DFT results

Calculations on C5Ta3Ti2 [C2/m] with PET-OMAD-S (machine-learned potential) yield a ΔE_f of -0.9 eV/atom.

With MACE-MPA-0 (machine-learned potential), we obtain for gallium(II) selenide (GaSe) [P6_3/mmc] a ΔE_f of -0.4 eV/atom. In the lab, GaSe (phase not stated) shows a formation enthalpy of -146.4 kJ/mol (298 K).